Calculated properties

[WC] Y₂PtZn (P4/mmm): formation energy from the elements = -0.78 eV per atom
[r2SCAN] Rb4NaI5 (Immm): formation energy from the elements = -1.78 eV per atom